Calculated properties

[r²SCAN] Si (space group Fd-3m), substitutional Re on the Si site at the interstitial-type Frank partial dislocation, Burgers vector 1/3⟨111⟩, line along ⟨110⟩, fault plane (111), core structure: 5/7 ring, with every atom fourfold, one defect per 15.4 Å of line (remark: this method missed its lab check): defect–dislocation interaction energy at defect charge q = -1, with attraction counted as positive = 1.27 eV, defect–dislocation interaction energy at defect charge q = 0, with attraction counted as positive = 1.40 eV